First-principles data

LDA predicts that AgPd2AuSb2 [P3m1] (remark: doubtful: it includes the strain energy of another functional's geometry) has a heat of formation of -0.09 eV atom⁻¹.